compound & space group & case & theory & result \\
\hline
YScO4 & #8 & +1% biaxial strain parallel to (001), zero out-of-plane strain & SevenNet-0 (machine-learned potential) & energy relative to the unstrained cell 2.289 meV/atom; mean in-plane stress, positive in tension 2.964 GPa \\
In5AlP5Sb & #25 & -1% axial strain in the [100] direction & GFN1-xTB (tight binding) & energy relative to the unstrained cell 0.577 meV/atom; uniaxial stress, positive in tension -0.634 GPa \\
CuCrO2 & #194 & +1.5% (0001) biaxial strain & rigid-ion Morse (force field) & energy relative to the unstrained cell 4.673 meV/atom; mean in-plane stress, positive in tension 4.317 GPa \\
Pb2CdSn3S6 & #12 & -3% axial strain in the [100] direction & PBEsol & energy relative to the unstrained cell 6.572 meV/atom; uniaxial stress, positive in tension -2.811 GPa \\
Pb3ZrTi2O9 & Pm & +1.6% uniaxial strain along [001] & r2SCAN & energy relative to the unstrained cell 1.359 meV/atom; uniaxial stress, positive in tension 2.186 GPa \\
RhCo6 & #12 & +1.5% (001) biaxial strain & PET-OMat-S (machine-learned potential) & energy relative to the unstrained cell 5.432 meV/atom; mean in-plane stress, positive in tension 5.053 GPa \\
Sn2SeTe & Cm & +0.5% uniaxial strain along [100] & rev-vdW-DF2 & energy relative to the unstrained cell 0.108 meV/atom; uniaxial stress, positive in tension 0.255 GPa \\
SnGeBi4Se8 & - & freestanding sheet, both in-plane lattice constants changed by +1% & r²SCAN+D3(BJ) & energy relative to the unstrained cell 1.349 meV/atom; mean in-plane stress, positive in tension 1.070 N/m \\
PtSSe & P3m1 & +1% uniaxial strain along [11-20], other dimensions held & r²SCAN+D3(BJ) & energy relative to the unstrained cell 1.131 meV/atom; uniaxial stress, positive in tension 1.898 GPa \\
CrAu5 & #12 & -2% axial strain in the [001] direction & PET-OMat-S (machine-learned potential) & energy relative to the unstrained cell 1.801 meV/atom; uniaxial stress, positive in tension -1.639 GPa \\
CsMg4SbAs2 & #123 & +1% (100) biaxial strain & PET-OMat-S (machine-learned potential) & energy relative to the unstrained cell 0.930 meV/atom; mean in-plane stress, positive in tension 0.509 GPa \\
Zr2Sn3Se10 & #12 & +0.8% axial strain in the [010] direction & rev-vdW-DF2 & energy relative to the unstrained cell 0.475 meV/atom; uniaxial stress, positive in tension 0.737 GPa \\